Calculations on CuSn2As3 (No. 9) with r2SCAN+rVV10 yield a rigidity modulus of 33 GPa and an E-modulus of 84 GPa.